According to r2SCAN, L21 ScPt2In (relaxed using the r2SCAN functional) (remark: the lattice has imaginary phonons at 295 K in one or more functionals) has an average Fermi velocity of 8.18 ×10⁵ m/s.

At the r²SCAN+rVV10 level, one Bi atom on free-standing monolayer h-BN with a 21.8° tilt boundary of pentagons and heptagons, with B-B bonds (where it lands from above) (remark: this method missed its lab check) shows a Δz from the sheet mid-plane (positive upward) of 3.09 angstrom.

According to ωB97M-V/SMD//B3LYP-D4 with 12 explicit outer waters, [Ru(NH3)4(H2O)2]2+ = [Ru(NH3)4(OH)(H2O)]+ + H+ (aqueous) (remark: this method missed its lab check; the method's mean absolute error on like measurements is 1.6 log units) has a pK_a at 25 °C of 9.1 and a ΔrG° at 25 °C of 52.1 kJ/mol.

At the LDA level, Zn-substituted wurtzite AlN, 12.5% on cation sites, with 4.17% of N sites vacant to compensate (cell and ions relaxed to zero stress, single Al42Zn6N46 SQS cell) (remark: the same calculation in r2SCAN+rVV10 missed its lab check) shows a high-frequency dielectric constant perpendicular to the c axis of 4.77 and an ion-clamped dielectric constant parallel to c of 5.08.

According to DD-PBE0, self-trapped holes (a peroxide at charge +2) in amorphous Ga2O3 (on atoms within a few Å of an O site at the top of the valence band, originally bonded to Ga at 1.78 Å, Ga at 1.78 Å, Fermi level at the conduction band minimum, against the perfect film) (remark: a learned potential made the glass; not checked against measurements, and a related check on crystals missed; a single hole may be bound too weakly; one site in one model) has a charged-state formation energy (q = +1) of 3.79 eV.

At the PBEsol on r²SCAN+rVV10 geometries level, anatase-phase TiO2 in which 2 Ga and 2 Sb replace Ti atoms in a cell of 8 formula units (stress-free P2 structure, lowest-energy arrangement identified, parent anatase axes, a ≤ b) (remark: not checked against measurements) shows a mean Ga Born charge Z* parallel to a of 3.90 e, a ⟨Z*bb⟩ of Ga of 3.90 e, a mean cc component of the Born effective charge tensor of Ga of 3.56 e, a mean O Born charge Z* parallel to a of -2.53 e, a ⟨Z*bb⟩ of O of -2.53 e and a mean cc component of the Born effective charge tensor of O of -2.36 e.

At the PBEsol on r²SCAN+rVV10 geometries level, a perovskite SrTiO3/SrHfO3 (111) superlattice (space group P21/c, 1 then 1 cation planes repeated, stress-free, pseudocubic axes c ≥ b ≥ a) (remark: not checked against measurements) shows a mean Ti Born charge Z* parallel to a of 6.44 e, a ⟨Z*bb⟩ of Ti of 6.43 e, a mean cc component of the Born effective charge tensor of Ti of 6.43 e, a mean O Born charge Z* parallel to a of -2.97 e, a ⟨Z*bb⟩ of O of -2.99 e and a mean cc component of the Born effective charge tensor of O of -2.99 e.

At the PBEsol level, C at the coincidence interface of Rh(111) with bcc Ta(110) (one solute atom per 0.75 nm², matched at 6:5 surface cells, rotated by 19.5°, Ta strained by -0.4% and -2.4%) (remark: not checked against measurements; an idealized interface, with no sites tried inside the Ta) shows a solute trapping energy at the most stable trap site relative to an interstitial site in bulk Rh, negative if trapped of -0.84 eV.

According to LAK + Boltzmann transport with a constant mean free path, hexagonal NbReSi (P-62m) (relaxed using the r2SCAN functional) (remark: the same calculation in r2SCAN missed its lab check; so anisotropic that a polycrystal's value can lie far from the mean) has a single-band carrier concentration at 295 K from the absolute value of the mean RH of 3.46 ×10²² cm⁻³ and a carrier Hall mobility normalised to a mean free path of 1 nm at 295 K of 0.962 cm2/V·s.

According to PBEsol, polar orthorhombic (Pca21) Hf0.5Zr0.5O2 with uncompensated vacancies on 1.56% of the O sites ((001) film at +2% biaxial strain, one quasi-random Hf16Zr16O63 cell, single domain, axis 1 the long one and 3 along the polarization as counted from fluorite) (remark: not checked against measurements) has an elastic stiffness constant C11 of 272 GPa, an elastic stiffness constant C22 of 354 GPa, an elastic stiffness constant C33 of 324 GPa, an elastic stiffness constant C23 of 105 GPa, an elastic stiffness constant C13 of 77 GPa and an elastic stiffness constant C12 of 88 GPa.

At the optB88-vdW//rev-vdW-DF2 level, the reaction NH3* → NH2* + H* on Mo(110) precovered with 12.5 CO per nm² (1.12 nm² cell) (remark: the same calculation in rev-vdW-DF2 missed its lab check on clean surfaces' barriers) shows an Ea from the adsorbed reactant of 1.23 eV and a ΔΔE_TS (covered − clean, each vs. gas phase) of 0.68 eV.

According to optB88-vdW//r²SCAN+rVV10, the reaction N-H* + Hf(OtBu)4 → N-Hf(OtBu)3* + tBuOH (Hf(OtBu)4 = tetrakis(tert-butoxo)hafnium) on β-Si3N4(0001) surface terminated with 6.0 OH nm⁻² and 6.0 NH nm⁻² (1.50 nm² of surface per supercell) (remark: not checked against measurements; the slab has a lower form) has a net reaction energy with reactants and products at infinite separation of -0.41 eV.

According to rev-vdW-DF2, single Nb atom on unsupported 1H-phase TaS2 monolayer with one substitutional O at an upper-face S site (remark: not checked against measurements) has an out-of-plane diffusion barrier across the sheet from the top side, from the landing site of 3.07 eV and a through-layer migration barrier for an atom landing on the lower face, relative to its landing site of 2.72 eV.

At the RPBE//rev-vdW-DF2 level, the bond-breaking step that turns adsorbed AlH(CH3)2Cl into adsorbed AlH(CH3)2 plus chlorine adatom on Al/Rh-terminated RhAl(110) (remark: a bond is so stretched that an adsorbate may be little more than its pieces; the barrier may be far too high, as the path may not begin at the reactant's lowest pose; only an estimate, as no saddle converged) shows an Ea from the adsorbed reactant of 0.32 eV.

At the scalar-relativistic r²SCAN level, an isolated neutral P–Tl atom pair (lowest-energy state found, zero impact parameter, as a function of c.m. collision energy) (remark: not checked against measurements; lacks spin-orbit coupling, which matters here) shows an apsis of the collision at 1 eV of 1.921 angstrom, an apsis of the collision at 3 eV of 1.795 angstrom, an apsis of the collision at 10 eV of 1.588 angstrom, an apsis of the collision at 30 eV of 1.352 angstrom and an apsis of the collision at 100 eV of 1.074 angstrom.

According to rev-vdW-DF2, the band of the Si-C stretch of CH3 bonded to Si (mixed with the skeletal bend at Si bonded to C, two N and O; one mode per cell) at the reacting site after the step O-H* + SiMe2(NMe2)2 → O-SiMe(NMe2)2* + CH4 on Q³ α-cristobalite SiO2(101) surface (4.9 SiOH nm⁻²) (computational cell 1.6 nm² in area) (remark: not checked against measurements; the product may have lower forms) has an infrared band strength per cell for out-of-plane polarisation of 0.0 km/mol.